- KF (space group Fm-3m), (110) surface, 3.8 Å film: LDA ionization energy 6.2 eV [expt.: KF (Fm-3m): ionisation energy = 10.44 eV (photoelectric threshold)]
- GaP(0001) slab (space group R$\bar{3}$m), 6.4 Å film: LDA E$_{vac}$ − E$_{CBM}$ 3.7 eV [expt.: GaP (zincblende, F-43m): electron affinity = 3.8 eV (298 K)]